K5HBr4 (space group I4/mmm)
functional: r2SCAN+rVV10
mean atomic volume: 33 A^3/atom

orthorhombic TiTaW14 (space group Cmmm)
functional: r2SCAN
mean atomic volume: 16 A^3/atom

monoclinic Fr2SiTe3 (space group C2/m)
functional: r2SCAN+rVV10
mean atomic volume: 45 A^3/atom

rhombohedral Zr2Fe3Al (space group R-3m)
functional: r2SCAN
mean atomic volume: 15 A^3/atom

tetragonal Y5Rh2Ag (space group I4/mcm)
functional: r2SCAN
mean atomic volume: 25 A^3/atom

YTi3Bi4 (space group Fmmm)
functional: r2SCAN
mean atomic volume: 24 A^3/atom

rhombohedral Ti4RhIr2 (space group R-3m)
functional: r2SCAN
mean atomic volume: 16 A^3/atom

orthorhombic TiTa2Pt (space group Ama2)
functional: r2SCAN
mean atomic volume: 17 A^3/atom

cubic TaCoIrAl (space group F-43m)
functional: r2SCAN
mean atomic volume: 14 A^3/atom

Y4Ru3 (space group I-43m)
functional: r2SCAN
mean atomic volume: 22 A^3/atom

rhombohedral LaGdO2 (space group R-3m)
functional: r2SCAN
mean atomic volume: 16 A^3/atom

cubic Rb4LiMn3F12 (space group Im-3m)
functional: r2SCAN+U
mean atomic volume: 14 A^3/atom